Simulation summary

Compound & Symmetry & Theory & Formation enthalpy [eV per atom] \\
\hline
tetragonal RhPdZnSn & I4̄m2, no. 119 & r²SCAN & -0.47 \\
AuSnTe & Pmn21 & r2SCAN+rVV10 & -0.17 \\
Ag3CuPd3O8 & C2/m & r2SCAN+U & -0.49 \\
monoclinic Rb₅AtCl₄ & C2/m, no. 12 & r2SCAN+rVV10 & -2.10 \\
tetragonal ordered In₀.₁₈₇₅Ga₀.₇₅Al₀.₀₆₂₅ & P4/mmm, no. 123 & r²SCAN & 0.12 \\
monoclinic La₃Mg₂Ge₄ & C2/m, no. 12 & r²SCAN & -0.77 \\
hexagonal PdAl₆Ge₂ & P6̄2m, no. 189 & r²SCAN & -0.13 \\
tetragonal Nb₂RhSi₂ & P4/mbm, no. 127 & r²SCAN & -0.73 \\
triclinic RbBr₆Cl & P1, no. 1 & r2SCAN+rVV10 & -0.54 \\
orthorhombic La₆Ge₂Bi & Immm, no. 71 & r²SCAN & -0.73 \\
monoclinic Tl₂Cu₂NpS₄ & C2/m, no. 12 & r²SCAN & -0.95 \\
Rb2CuCrSe4 & Fddd & r2SCAN+rVV10 & -0.86 \\
monoclinic Na₃La₂PuSe₆ & C2/m, no. 12 & r2SCAN+rVV10 & -1.93 \\
LaBiSe3 & P21/m & r2SCAN+rVV10 & -1.35 \\
cubic ScCuAgIn & F4̄3m, no. 216 & r²SCAN & -0.32 \\
monoclinic K₂CeMgS₄ & P2/m, no. 10 & r2SCAN+rVV10 & -1.78 \\
tetragonal BaMg₂Sn₂ & P4/nmm, no. 129 & r²SCAN & -0.58 \\
monoclinic C₇H₈Cl₂Pt & C2/c, no. 15 & r2SCAN+rVV10 & -0.10 \\
tetragonal Zr₅CuZn₄ & P4/mmm, no. 123 & r²SCAN & -0.27 \\
LaRhSn2 & Cmcm & r²SCAN & -0.82 \\
orthorhombic PbYbCuSe₃ & Pnma, no. 62 & r²SCAN & -1.07 \\
orthorhombic KVO(AsO₄) & Pna2₁, no. 33 & r2SCAN+U & -2.09 \\
tetragonal Mg₆RhAg & I4/mmm, no. 139 & r²SCAN & -0.21 \\
tetragonal LaRh₂GeP & P4/nmm, no. 129 & r²SCAN & -1.08 \\
orthorhombic CaLaCo & Cmcm, no. 63 & r²SCAN & 0.03 \\
SrGa2O4 & Ama2 & r²SCAN & -2.43 \\
orthorhombic Ca₆Pd₅ & Immm, no. 71 & r²SCAN & -0.62 \\
monoclinic LiPaBr₅ & C2/c, no. 15 & r2SCAN+rVV10 & -1.64 \\
Fr2NpCl6 & Fm-3m & r2SCAN+rVV10 & -2.37 \\
orthorhombic Ba₄CuAg₃ & Pmm2, no. 25 & r²SCAN & -0.18 \\
hexagonal K₂SnSi₃O₉ & P6₃/m, no. 176 & r²SCAN & -2.68 \\
CsUNpO6 & Imma & r²SCAN & -3.13 \\